Computed values

LDA predicts that neutral hydrogen at an interstitial site in NbSi₂ [P3₂12] (Nb-rich case, periodic cell with 27 atoms) (remark: doubtful: it includes the strain energy of another functional's geometry) has a defect formation energy of 0.37 eV.
PBE+D3(BJ) gives neutral copper at an interstitial site in BiSb₅Se₃Te₆ [Cm] (45-atom host supercell, chemical potentials taken from the elemental phases) (remark: doubtful) a defect formation energy of 1.02 eV.
SevenNet-l3i5 (machine-learned potential) gives a neutral nitrogen-site vacancy in Ti₃CN₂ [I4/mmm] (30-atom host supercell, chemical potentials taken from the elemental phases) a defect formation energy of 2.81 eV.
WC gives a neutral Si-on-Sn antisite (site 3 of 3) in SnSi3 [R3] (24-atom cell, Si-rich) (remark: doubtful: it includes the strain energy of another functional's geometry) a defect formation energy of 0.58 eV.
SevenNet-l3i5 (machine-learned potential) gives a neutral oxygen-site vacancy (site 2 of 9) in La₅YO₉ [P3m1] (45-atom host supercell, chemical potentials taken from the elemental phases) a defect formation energy of 6.03 eV.
vdW-DF-cx gives a neutral Si vacancy in TiSi2O6 [C222] (36-atom cell, from the pure elements) (remark: doubtful: it includes the strain energy of another functional's geometry) a defect formation energy of 13.09 eV.
PBEsol gives a neutral oxygen-site vacancy (site 5 of 5) in In₂GeSiO₇ [Cm] (33-atom host supercell, chemical potentials taken from the elemental phases) a defect formation energy of 3.60 eV.
PET-MAD-S 1.6 (machine-learned potential) predicts that a neutral In-on-Sc antisite in AuCu3-type ScIn3 [Pm-3m] (32-atom cell, Sc-rich) has a defect formation energy of 2.79 eV.
LDA gives a neutral aluminum-site vacancy (next to 10 Al and 2 Zn) in Zn₂Al₅ [C2/m] (Zn-rich case, periodic cell with 35 atoms) (remark: doubtful: it includes the strain energy of another functional's geometry) a defect formation energy of 0.71 eV.
r²SCAN predicts that a neutral H interstitial in Sn2Si5Ge7 [Imm2] (28-atom cell, from the pure elements) has a defect formation energy of 1.45 eV.
PBEsol+D3(BJ) predicts that a neutral silver-site vacancy in anti-CdI2-type Ag₂F (Ag-rich case, periodic cell with 27 atoms) (remark: doubtful: it includes the strain energy of another functional's geometry) has a defect formation energy of 1.05 eV.
PBE gives a neutral Mg vacancy in Mg3ZnO4 [Pm-3m] (32-atom cell, from the pure elements) (remark: doubtful) a defect formation energy of 7.31 eV.
PBE predicts that a neutral S vacancy (next to 3 Ga and 1 Li) in LiGaS2 [Pmn21] (32-atom cell, from the pure elements) (remark: doubtful: it includes the strain energy of another functional's geometry) has a defect formation energy of 2.71 eV.
r²SCAN gives a neutral Zr vacancy (site 1 of 2) in HfZr2TiO8 [Pm] (24-atom cell, from the pure elements) (remark: doubtful: it includes the strain energy of another functional's geometry) a defect formation energy of 15.14 eV.
PBE+D3(BJ) predicts that a neutral phosphorus-site vacancy (site 2 of 5) in GaAl₄P₅ [Cm] (30-atom host supercell, chemical potentials taken from the elemental phases) (remark: doubtful: it includes the strain energy of another functional's geometry) has a defect formation energy of 3.76 eV.
PET-OMAD-S (machine-learned potential) gives a neutral nitrogen-site vacancy in Hf₂CN [R-3m] (32-atom host supercell, chemical potentials taken from the elemental phases) a defect formation energy of 3.94 eV.